compound	space group	theory	minimum In–neighbor distance d_min [Å]
monoclinic InSe	-	PBE+D3(BJ)	2.683
InLuO3	C2/m, No. 12	PBE	2.085